Simulation summary

formula; symmetry; functional; result
C10H22Cl4N2Pd; P2_1/c, #14; r2SCAN+rVV10 shifted to the HSE06 gap; "refractive index at 589 nm (at 44° from c) 1.73; refractive index at 589 nm (along b) 1.74; refractive index at 589 nm (at 45° from a) 1.76"
Sr4N2AtBr; R-3m, #166; r2SCAN shifted to the HSE06 gap + spin-orbit coupling; "refractive index at 589 nm (across c) 2.38; refractive index at 589 nm (along c) 2.42"
vanadium tetrafluoride; Pnnm, #58; r2SCAN+U+rVV10 shifted to the HSE06 gap; "refractive index at 589 nm (along a) 1.63; refractive index at 589 nm (along b) 1.74; refractive index at 589 nm (along c) 1.55"
Rb2MgFeH6; P-3m1, #164; r2SCAN shifted to the HSE06 gap; "refractive index at 589 nm (across c) 1.71; refractive index at 589 nm (along c) 1.80"
Ca3Ge4; P6_3/m, #176; r2SCAN shifted to the HSE06 gap; "refractive index at 589 nm (across c) 4.03; refractive index at 589 nm (along c) 4.23"
Rb2Bi2(SeO3)3F2; Cm; r2SCAN shifted to the HSE06 gap + spin-orbit coupling; "refractive index at 589 nm (at 34° from a) 1.93; refractive index at 589 nm (at 37° from c) 2.01; refractive index at 589 nm (along b) 2.03"
Rb2PaI5F; I4mm, #107; r2SCAN+rVV10 shifted to the HSE06 gap; "refractive index at 589 nm (across c) 1.84; refractive index at 589 nm (along c) 1.81"
Li2CaCeTe4; P2/m, #10; r2SCAN shifted to the HSE06 gap + spin-orbit coupling; "refractive index at 589 nm (along b) 3.44; refractive index at 589 nm (at 49° from c) 3.41; refractive index at 589 nm (at 29° from a) 3.80"
NiO2; P63mc; r2SCAN+U+rVV10 shifted to the HSE06 gap; "refractive index at 589 nm (across c) 3.61; refractive index at 589 nm (along c) 2.80"
K4Y3BiO8; R-3m, #166; r2SCAN shifted to the HSE06 gap + spin-orbit coupling; "refractive index at 589 nm (across c) 2.04; refractive index at 589 nm (along c) 1.93"
PrICl2; P2_1/m, #11; r2SCAN+rVV10 shifted to the HSE06 gap; "refractive index at 589 nm (at 3° from a) 2.12; refractive index at 589 nm (along b) 2.20; refractive index at 589 nm (nearly perpendicular to the ab plane) 2.22"
K4BaBr6; Cmcm, #63; r2SCAN+rVV10 shifted to the HSE06 gap; "refractive index at 589 nm (along a) 1.71; refractive index at 589 nm (along b) 1.69; refractive index at 589 nm (along c) 1.69"
KSr2PuO5; Immm, #71; r2SCAN shifted to the HSE06 gap; "refractive index at 589 nm (along a) 1.87; refractive index at 589 nm (along b) 1.87; refractive index at 589 nm (along c) 1.97"
Li3Er3SnS8; R-3m; r2SCAN shifted to the HSE06 gap; "refractive index at 589 nm (across c) 2.57; refractive index at 589 nm (along c) 2.38"
BaMnBiF; P4/nmm, #129; r2SCAN+rVV10 shifted to the HSE06 gap; "refractive index at 589 nm (across c) 3.40; refractive index at 589 nm (along c) 3.14"
lithium nitridoferrate(II); P-1, #2; r2SCAN shifted to the HSE06 gap; "refractive index at 589 nm (at 9° from c) 2.42; refractive index at 589 nm (at 10° from b) 2.75; refractive index at 589 nm (nearly perpendicular to the bc plane) 3.69"
Rb2PbBe2F8; R-3m; r2SCAN shifted to the HSE06 gap + spin-orbit coupling; "refractive index at 589 nm (across c) 1.55; refractive index at 589 nm (along c) 1.56"
AgHg2I; R3m, #160; r2SCAN+rVV10 shifted to the HSE06 gap; "refractive index at 589 nm (across c) 3.10; refractive index at 589 nm (along c) 2.99"
K2Co(HPO3)2·2H2O; C2/m, #12; r2SCAN+U shifted to the HSE06 gap; "refractive index at 589 nm (nearly perpendicular to the ab plane) 1.56; refractive index at 589 nm (at 4° from a) 1.57; refractive index at 589 nm (along b) 1.60"
LiPa2UO8; F222, #22; r2SCAN shifted to the HSE06 gap; "refractive index at 589 nm (along a) 2.27; refractive index at 589 nm (along b) 2.21; refractive index at 589 nm (along c) 2.23"
C12H11BrO4; P-1, #2; r2SCAN+rVV10 shifted to the HSE06 gap; "refractive index at 589 nm (at 44° from c) 1.60; refractive index at 589 nm (at 50° from b) 1.92; refractive index at 589 nm (at 34° from a) 2.50"
RbLiRuO4; P6_3, #173; r2SCAN shifted to the HSE06 gap; "refractive index at 589 nm (across c) 1.94; refractive index at 589 nm (along c) 1.98"
AcMnAsO6; P312, #149; r2SCAN+U shifted to the HSE06 gap; "refractive index at 589 nm (across c) 2.14; refractive index at 589 nm (along c) 2.04"
C5H10N3O4P; P-1, #2; r2SCAN+rVV10 shifted to the HSE06 gap; "refractive index at 589 nm (at 33° from b) 1.52; refractive index at 589 nm (at 5° from a) 1.77; refractive index at 589 nm (at 41° from c) 1.82"
BaSr2PbCl8; Pmmm, #47; r2SCAN+rVV10 shifted to the HSE06 gap; "refractive index at 589 nm (along a) 1.84; refractive index at 589 nm (along b) 1.85; refractive index at 589 nm (along c) 1.84"
orthorhombic LuGaO3; -; r2SCAN shifted to the HSE06 gap; "refractive index at 589 nm (along a) 2.03; refractive index at 589 nm (along b) 2.00; refractive index at 589 nm (along c) 2.03"
LiNdTi2O6; Pmc2_1, #26; r2SCAN shifted to the HSE06 gap; "refractive index at 589 nm (along a) 2.22; refractive index at 589 nm (along b) 2.29; refractive index at 589 nm (along c) 2.19"
C15H14N2O4; C2/c, #15; r2SCAN+rVV10 shifted to the HSE06 gap; "refractive index at 589 nm (at 30° from a) 1.68; refractive index at 589 nm (along b) 1.72; refractive index at 589 nm (at 20° from c) 1.85"
KPb2MoF8; P2/m, #10; r2SCAN+U shifted to the HSE06 gap; "refractive index at 589 nm (at 34° from a) 1.74; refractive index at 589 nm (at 40° from c) 1.77; refractive index at 589 nm (along b) 1.78"
Ca3VBr8; R-3m; r2SCAN+U+rVV10 shifted to the HSE06 gap; "refractive index at 589 nm (across c) 1.84; refractive index at 589 nm (along c) 1.80"
CsAg2InBr6; R3, #146; r2SCAN+rVV10 shifted to the HSE06 gap; "refractive index at 589 nm (across c) 2.09; refractive index at 589 nm (along c) 2.10"
C22H23ClN2O3; P1, #1; r2SCAN+rVV10 shifted to the HSE06 gap; "refractive index at 589 nm (at 41° from c) 1.66; refractive index at 589 nm (at 42° from b) 1.77; refractive index at 589 nm (at 33° from a) 1.80"